Simulation summary

| Compound | lab value | Theory | E_f [eV atom⁻¹] |
|---|---|---|---|
| CsCl-type nickel monoaluminide | formation enthalpy -118.5 kJ/mol, or -0.6141 eV/atom (β) | SevenNet-0 (machine-learned potential) | -0.7 |